DFT results

| Compound | System | Functional | Remark | Result |
|---|---|---|---|---|
| dissociation of adsorbed AlFI2 into adsorbed AlI2 and F on the Al/Co-terminated CoAl(110) surface | - | RPBE//rev-vdW-DF2 | this method puts whole depositions too far uphill; an adsorbate has partly split; a bond is so stretched that an adsorbate may be little more than its pieces | reaction energy (each species adsorbed separately) 0.91 eV |
| amorphous Ta2O5 surface bearing 4.7 OH groups per nm² | reaction HfI4 → HfI3* + I*, 1.27 nm² supercell | rev-vdW-DF2//r2SCAN+rVV10 | not checked against measurements; one patch of a glass that a learned potential made; the slab has a lower form | reaction energy (from the separated reactants to the adsorbed products, with the surface annealed) -1.70 eV |